{"compound": "CoFe2Pt5", "space_group": "I4/mmm, tetragonal", "method": "BLYP", "net moment [μB per atom]": 1.2}
{"compound": "MnSe2Zn", "space_group": "P-4m2, tetragonal", "method": "HSE", "net moment [μB per atom]": 0.0}
{"compound": "spinel MgO4V2", "space_group": "Fd-3m, cubic", "system": "biaxial ε∥ = +2%, (001) plane", "method": "r²SCAN-L", "remark": "not the ground state", "net moment [μB per atom]": 0.6}
{"compound": "F6GaInMn", "space_group": "P312, trigonal", "system": "biaxial ε∥ = -3%, (0001) plane", "method": "mTASK", "net moment [μB per atom]": 0.6}
{"compound": "Bi2CeLi3", "space_group": "P-3m1, trigonal", "system": "biaxial ε∥ = -1.5%, (10-10) plane", "method": "r²SCAN", "net moment [μB per atom]": 0.2}
{"compound": "BiCrO3", "space_group": "R-3c, rhombohedral", "method": "r²SCAN", "remark": "not the ground state", "net moment [μB per atom]": 0.6, "measured": "BiCrO3 (C2/c): saturation moment per atom 0.01 μB (in a saturating field, approximate weak net moment of antiferromagnet, below 120 K)"}
{"compound": "O6Pb2RuSr", "space_group": "R-3, rhombohedral", "method": "OFR2", "net moment [μB per atom]": 0.2}
{"compound": "ordered VSeBr0.75Cl0.25", "space_group": "Cm, monoclinic", "method": "rVV10", "net moment [μB per atom]": 0.7}
{"compound": "Dy2InOSc", "space_group": "P4/mmm, tetragonal", "method": "WC", "net moment [μB per atom]": 1.8}
{"compound": "InMn", "space_group": "P6/mmm, hexagonal", "method": "r²SCAN", "net moment [μB per atom]": 1.8}
{"compound": "Mn5SbTe2", "space_group": "I4/mmm", "method": "rVV10", "net moment [μB per atom]": 1.3}
{"compound": "Mn2OsSi", "space_group": "F-43m, cubic", "method": "r²SCAN", "remark": "not the ground state; doubtful: the run may have ended in a false, metastable or unconverged electronic or spin state", "net moment [μB per atom]": 1.9}
{"compound": "Y2TiInN", "space_group": "P4/mmm", "method": "TM", "net moment [μB per atom]": 0.3}
{"compound": "Al4FeMn3", "space_group": "P4/mmm, tetragonal", "method": "r²SCAN", "remark": "doubtful: it relaxed to a cell whose proportions differ from the given one's by over 8%", "net moment [μB per atom]": 1.2}
{"compound": "AgO4Ru", "space_group": "I-4, tetragonal", "method": "PBEsol+SOC", "net moment [μB per atom]": 0.1}
{"compound": "Cl4In3O4V", "space_group": "Fmm2, orthorhombic", "method": "r²SCAN+D3(BJ)-ATM", "net moment [μB per atom]": 0.2}
{"compound": "NiO8Re2", "space_group": "P-3m1, trigonal", "method": "rVV10", "net moment [μB per atom]": 0.2}
{"compound": "AlPt2V", "space_group": "Fm-3m, cubic", "method": "OFR2", "net moment [μB per atom]": 0.5}
{"compound": "FeNi5", "space_group": "Cmmm", "system": "on the lattice of PdNi5", "method": "GGA-PBEsol", "net moment [μB per atom]": 1.0}
{"compound": "GaMnRh2", "space_group": "Fm-3m, cubic", "system": "uniaxial strain ε = -0.75% along [001]", "method": "GGA-PBEsol", "net moment [μB per atom]": 1.0}
{"compound": "ZrRuSn", "space_group": "P-62m", "system": "on the lattice of ZrRuAl", "method": "HSE12", "net moment [μB per atom]": 0.1}
{"compound": "CoFeSn4", "space_group": "I422, tetragonal", "method": "PBEsol+SOC", "net moment [μB per atom]": 0.3}
{"compound": "MoS6V2", "space_group": "R-3, rhombohedral", "system": "constrained to the MoSn2S6 lattice", "method": "optB88-vdW", "net moment [μB per atom]": 0.4}
{"compound": "ScZrNi2", "space_group": "Fm-3m", "system": "on the lattice of ScZrRu2", "method": "r²SCAN", "net moment [μB per atom]": 0.0}
{"compound": "MgMn3STe3", "space_group": "C2", "method": "r²SCAN", "net moment [μB per atom]": 0.0}
{"compound": "TiZn", "space_group": "P4/mmm, tetragonal", "method": "LDA", "net moment [μB per atom]": 0.0}
{"compound": "Fe6Ir2RhAu3", "space_group": "C2/m", "method": "HSE", "net moment [μB per atom]": 1.9}
{"compound": "CaGd2InS", "space_group": "P4/mmm", "method": "HSE", "remark": "not the ground state", "net moment [μB per atom]": 3.0}
{"compound": "SrMn2Sb2", "space_group": "P-3m1", "method": "r²SCAN+SOC", "remark": "not the ground state", "net moment [μB per atom]": 1.7}
{"compound": "Ru3Mo3N4", "space_group": "P4mm", "method": "MS0", "net moment [μB per atom]": 0.2}
{"compound": "InV2W", "space_group": "P4/mmm, tetragonal", "system": "constrained to the Ti2WIn lattice", "method": "HSE", "net moment [μB per atom]": 0.8}
{"compound": "CoNi2Pt", "space_group": "F222, orthorhombic", "method": "HISS", "remark": "doubtful: the cell isn't fully relaxed", "net moment [μB per atom]": 1.1}